Calculations on alpha-Sn (Fd-3m, cubic) with GFN1-xTB (tight binding) yield an E − Eβ-Sn of 642.6 meV atom⁻¹.